antimony telluride (Sb2Te3), 2D sheet, +1.5% in-plane biaxial strain
functional: GGA-PBE
lowest q = 0 optical phonon frequency ν_opt (minus sign if imaginary): 43.98 cm⁻¹

Ga2CO in P3m1
functional: SevenNet-l3i5 (machine-learned potential)
lowest q = 0 optical phonon frequency ν_opt (minus sign if imaginary): 109.9 cm⁻¹

SnAu3 in Fm-3m, constrained to the Au3Pb lattice
functional: GGA-PBEsol
lowest q = 0 optical phonon frequency ν_opt (minus sign if imaginary): 66.69 cm⁻¹

Ga2PdLi in Fm-3m, +1.6% equibiaxial strain in (001)
functional: PET-MAD-S 1.6 (machine-learned potential)
lowest q = 0 optical phonon frequency ν_opt (minus sign if imaginary): 135.3 cm⁻¹

tetratantalum hafnium pentacarbide (HfTa4C5) in C2/m
functional: PET-MAD-S 1.6 (machine-learned potential)
lowest q = 0 optical phonon frequency ν_opt (minus sign if imaginary): 80.86 cm⁻¹

WC-type niobium nitride, +0.5% equibiaxial strain in (0001)
functional: DFT-LDA
lowest q = 0 optical phonon frequency ν_opt (minus sign if imaginary): 528.7 cm⁻¹

magnesium metagermanate (MgGeO3) in R32, at p = 4 GPa
functional: GGA-PBE
lowest q = 0 optical phonon frequency ν_opt (minus sign if imaginary): 210.5 cm⁻¹
mean clamped-ion dielectric constant: 3.805
n_avg (long-wavelength limit, mean over directions): 1.951
extraordinary minus ordinary refractive index: 0.040
experimental value: MgGeO3 (phase not stated) at ambient pressure: refractive index = 1.755 (at 589 nm, middle principal value)

beta-tridymite silica in P63/mmc, +1.6% strain along the [0001] axis, no transverse cell relaxation
functional: RPBE
lowest q = 0 optical phonon frequency ν_opt (minus sign if imaginary): -97.37 cm⁻¹

Cr3PO7 in R3m
functional: MACE-MPA-0 (machine-learned potential)
lowest q = 0 optical phonon frequency ν_opt (minus sign if imaginary): -94.39 cm⁻¹

hexagonal tungsten mononitride in P-6m2, uniaxial [1-100] strain of -0.8%
functional: GGA-PBE
lowest q = 0 optical phonon frequency ν_opt (minus sign if imaginary): 454.4 cm⁻¹

GaAl3P2As2 in Fmm2
functional: GGA-PBE
lowest q = 0 optical phonon frequency ν_opt (minus sign if imaginary): 103.8 cm⁻¹

Cd5MgSe6 in P3m1
functional: PET-OMAD-S+D3(BJ) (machine-learned potential)
lowest q = 0 optical phonon frequency ν_opt (minus sign if imaginary): 19.03 cm⁻¹

Ga4Na in I4/mmm, uniaxial [001] strain of -0.5%
functional: GGA-PBEsol
lowest q = 0 optical phonon frequency ν_opt (minus sign if imaginary): 55.93 cm⁻¹

AuLi2As in Fm-3m
functional: PBE+D4
lowest q = 0 optical phonon frequency ν_opt (minus sign if imaginary): 91.90 cm⁻¹

NaCl-type cadmium selenide, uniaxial [111] strain of +2.4%
functional: PET-OMat-S (machine-learned potential)
lowest q = 0 optical phonon frequency ν_opt (minus sign if imaginary): 73.95 cm⁻¹

SnSi5 in Imm2
functional: GFN1-xTB (tight binding)
lowest q = 0 optical phonon frequency ν_opt (minus sign if imaginary): 74.24 cm⁻¹

CrCoTe4 in P21/c
functional: PET-OMat-S (machine-learned potential)
lowest q = 0 optical phonon frequency ν_opt (minus sign if imaginary): 75.38 cm⁻¹

Nb2HfCN2 in P-3m1
functional: MACE-MPA-0 (machine-learned potential)
lowest q = 0 optical phonon frequency ν_opt (minus sign if imaginary): 76.75 cm⁻¹

Ta2Cl in C2/m
functional: GGA-PBEsol
lowest q = 0 optical phonon frequency ν_opt (minus sign if imaginary): -105.5 cm⁻¹

ordered RuGe0.5Si0.5 in P21
functional: PET-OMat-S (machine-learned potential)
lowest q = 0 optical phonon frequency ν_opt (minus sign if imaginary): 123.2 cm⁻¹

stannite Cu2CdSnS4 in I-42m
functional: PET-OMat-S+D3(BJ) (machine-learned potential)
lowest q = 0 optical phonon frequency ν_opt (minus sign if imaginary): 51.76 cm⁻¹

AlGaPSb in R3m
functional: SevenNet-l3i5 (machine-learned potential)
lowest q = 0 optical phonon frequency ν_opt (minus sign if imaginary): 71.80 cm⁻¹

ZnHgSTe in P-4m2
functional: PBE+D3(BJ)
lowest q = 0 optical phonon frequency ν_opt (minus sign if imaginary): -156.8 cm⁻¹

VTiO4 in I-4m2
functional: PET-OMat-S (machine-learned potential)
lowest q = 0 optical phonon frequency ν_opt (minus sign if imaginary): 83.81 cm⁻¹

Ga2NbTi in Pmmm
functional: DFT-LDA
lowest q = 0 optical phonon frequency ν_opt (minus sign if imaginary): 88.06 cm⁻¹

Al2Ti in Cmmm, -2.4% equibiaxial strain in (001)
functional: PET-OMAD-S (machine-learned potential)
lowest q = 0 optical phonon frequency ν_opt (minus sign if imaginary): 224.2 cm⁻¹

GaInPAs in P-4m2, +1.5% equibiaxial strain in (001)
functional: GFN1-xTB (tight binding)
lowest q = 0 optical phonon frequency ν_opt (minus sign if imaginary): 34.56 cm⁻¹

Al2ScYN4 in R-3m
functional: PET-OMAD-S+D3(BJ) (machine-learned potential)
lowest q = 0 optical phonon frequency ν_opt (minus sign if imaginary): 114.2 cm⁻¹

Sc2Ge2S5 in P-3m1
functional: rVV10
lowest q = 0 optical phonon frequency ν_opt (minus sign if imaginary): -43.78 cm⁻¹

gallium antimonide-I, uniaxial [001] strain of -0.8%
functional: PBE+D3
lowest q = 0 optical phonon frequency ν_opt (minus sign if imaginary): 215.0 cm⁻¹

GST124 (GeSb2Te4), 2D sheet
functional: GGA-PBE
lowest q = 0 optical phonon frequency ν_opt (minus sign if imaginary): 27.56 cm⁻¹

CaFCl in P4/nmm, constrained to the SrFCl lattice
functional: GGA-PBEsol
lowest q = 0 optical phonon frequency ν_opt (minus sign if imaginary): 74.18 cm⁻¹